Calculated properties

* CaNi2AlGa in F222: r²SCAN-L (remark: doubtful: it includes the strain energy of another functional's geometry) mixing energy relative to CaNi2Ga2 and CaNi2Al2 in the I4/mmm structure 3.193 meV per atom